First-principles data

According to r2SCAN meta-GGA, barium substituting for calcium (next to 4 As and 6 Pt) in PtCaAs (space group Pmc2$_{1}$) (substitution level 1/8) has a lattice parameter a of 4.488 Å, a unit-cell edge length b of 8.652 Å, a c of 6.765 Å, a mean dopant–neighbour distance over the 10 closest atoms of 3.288 Å and a volumetric strain based on volume per atom of 2.766 %.
According to HSE06 hybrid DFT, NdSF (space group P4/nmm) has a highest spin magnetic moment among all atomic sites of 2.839 μ_B.
At the r2SCAN meta-GGA level, Pb$_{4}$Ru$_{4}$Y$_{3}$LaSi$_{4}$ (space group Cm) shows a ΔE$_{f}$ of -0.7 eV atom⁻¹.
According to rVV10, Mg2Al2Se3Te2 (space group P-3m1) has an average volume per atom of 27 Å³/atom.
According to HSE03, nickel substituting for hafnium (4-fold site) in Hf$_{3}$Si$_{2}$ (space group P4/mbm) (substitution level 1/18) has a density of states within about 0.4 eV of the Fermi energy of 0.531 states/eV per atom.
According to PET-OMat-S (machine-learned potential), Bi substituting for Te in Ga2Se2Te (space group I41md) (1 in 6) has an energy of substitution of 1.2 eV.
According to DFT (PBEsol), neutral phosphorus on the tin site (3-fold site) in Sn$_{3}$P$_{4}$ (space group R$\bar{3}$m) (28-atom supercell) has a density of states within about 0.4 eV of the Fermi energy of 0.307 states/eV per atom.
At the HSE06 hybrid DFT level, PdCs$_{2}$Te$_{2}$ (100) (space group Immm) (6.1-Å-thick slab) (remark: doubtful: it includes the strain energy of another functional's geometry) shows an E$_{surf}$ of 0.4 J/m2.
At the DFT-LDA level, ordered MgIn$_{0.75}$Ga$_{0.25}$ (space group P4/mmm) shows a density of states within about 0.2 eV of the Fermi energy of 0.373 states/eV per atom.
At the r2SCAN+D3(BJ)+SOC level, Zn$_{2}$IrTa (100) (space group I$\bar{4}$m2) (8.3-Å-thick slab) shows an E$_{surf}$ of 2.5 J/m2.
At the PET-OMAD-S (machine-learned potential) level, a neutral In vacancy in Hf4InTe8 (space group R-3m) (52-atom cell, from the pure elements) shows a formation enthalpy of -0.1 eV.
According to HSEsol, UK$_{2}$O$_{4}$ (001) (space group I4/mmm) (6.6-Å-thick slab) has a computed direct band gap of 4.161 eV.
At the DFT (PBEsol) level, PbCaSr$_{2}$S$_{4}$ (space group P2/m) shows a Hill shear modulus of 33.96 GPa, an isotropic Young's modulus in the Voigt–Reuss–Hill (VRH) scheme of 84.96 GPa and a Poisson's ratio (Voigt–Reuss–Hill average) of 0.251.
At the DFT (PBEsol) level, F substituting for O (6-fold site) in Li3BiO4 (space group P2/c) (6.25% F) shows a computed widest DOS gap near the Fermi level E$_{F}$ of 1.726 eV and a computed E$_{gap}$ (HOMO-LUMO) of 0.000 eV.
According to vdW-DF-C09, the (100) surface of BaMgIn3 (space group I-4m2) (7.2 Å film) has a computed bandgap of 0.0 eV.
According to r2SCAN+rVV10, Cr$_{3}$W$_{2}$V (101) (space group P4/mmm) (11.2-Å-thick slab) has a density of states within about 0.2 eV of the Fermi energy of 0.742 states/eV per atom.
According to HSE06 hybrid DFT, PdTi$_{2}$N (11$\bar{2}$0) (space group P6$_{3}$/mmc) (5.9-Å-thick slab) (remark: doubtful: it includes the strain energy of another functional's geometry) has an E$_{surf}$ of 2.2 J/m2.
According to r2SCAN0, a neutral mercury monovacancy (site 1 of 4) in Hg$_{2}$BeTe$_{3}$ (space group P3m1) (36-atom supercell) has a computed E$_{gap}$ (HOMO-LUMO) of 0.000 eV and a highest spin magnetic moment among all atomic sites of 0.055 μ_B.
According to DFT (PBEsol), fluorite PaO$_{2}$ (311) (8.1-Å-thick slab) has an E$_{surf}$ of 2.0 J/m2.
According to DFT (PBEsol), aluminum substituting for nickel in Ni$_{2}$MgP$_{2}$ (space group I4/mmm) (substitution level 1/10) has an energy of substitution of 1.5 eV.
At the r2SCAN meta-GGA level, VNb$_{2}$C$_{2}$ (001) (space group C2/m) (22.1-Å-thick slab) shows an average nearest-neighbor distance of 2.030 Å, a vertical distance between the film's topmost and bottommost nuclei of 20.74 Å and a shortest interatomic distance of 1.856 Å.
According to MACE-MPA-0 (machine-learned potential), indium substituting for gallium (site 3 of 3) in AlGa$_{3}$NP$_{3}$ (space group Pmm2) (substitution level 1/12) has an energy of substitution of 0.8 eV.
At the BEEF-vdW level, bismuth substituting for platinum (site 1 of 2) in Pt$_{4}$TiSe$_{10}$ (space group P$\bar{3}$m1) (substitution level 1/12) shows a density of states within about 0.4 eV of the Fermi energy of 0.289 states/eV per atom.
According to HSE06 hybrid DFT, a neutral tin monovacancy in SnSiO$_{3}$ (space group R$\bar{3}$) (30-atom supercell) has a computed widest DOS gap near the Fermi level E$_{F}$ of 3.567 eV and a computed E$_{gap}$ (HOMO-LUMO) of 0.000 eV.